Computed values

1. Na2AsSe2S (C2/m): vdW-DF3-opt2 density 3.33 g/cc, E_hull (compound itself excluded from the hull) 56 meV atom⁻¹
2. BaPdIn (Pbcm): r²SCAN density 7.12 g/cc, E_hull (compound itself excluded from the hull) 37 meV atom⁻¹, cohesive energy per atom 3.50 eV/atom, total density of states (TDOS) at EF 0.52 per eV per atom
3. MgZr63 (Im-3m): PBEsol density 6.78 g/cc, E_hull (compound itself excluded from the hull) 54 meV atom⁻¹, total density of states (TDOS) at EF 1.58 per eV per atom
4. DyBiTe3 (R3m): r²SCAN+rVV10 density 7.29 g/cc, E_hull (compound itself excluded from the hull) 25 meV atom⁻¹
5. Sr3Rh2Sb3 (Cmcm): r²SCAN+rVV10 density 6.58 g/cc, E_hull (compound itself excluded from the hull) 50 meV atom⁻¹, cohesive energy per atom 4.15 eV/atom, total density of states (TDOS) at EF 0.58 per eV per atom
6. Al15Ge16SbO48 (P312): r²SCAN density 4.28 g/cc, E_hull (compound itself excluded from the hull) 74 meV atom⁻¹, cohesive energy per atom 5.54 eV/atom
7. PbHfB2O6 (R-3): r²SCAN density 6.80 g/cc, E_hull (compound itself excluded from the hull) -4 meV atom⁻¹, cohesive energy per atom 6.59 eV/atom
8. Cd8Se7S (F-43m): r²SCAN density 5.42 g/cc, E_hull (compound itself excluded from the hull) 3 meV atom⁻¹, cohesive energy per atom 2.59 eV/atom
9. Ga2SiTe (I-42d): optB86b-vdW density 4.68 g/cc, E_hull (compound itself excluded from the hull) 39 meV atom⁻¹
10. GeSi2As3 (Cm): r²SCAN+D4 density 4.18 g/cc, E_hull (compound itself excluded from the hull) 18 meV atom⁻¹
11. Lu2CSe (R-3m): r²SCAN density 9.90 g/cc, E_hull (compound itself excluded from the hull) -99 meV atom⁻¹, cohesive energy per atom 6.10 eV/atom
12. In2TeS2 (I4_1md): r²SCAN+rVV10 density 4.52 g/cc, E_hull (compound itself excluded from the hull) 36 meV atom⁻¹, cohesive energy per atom 3.39 eV/atom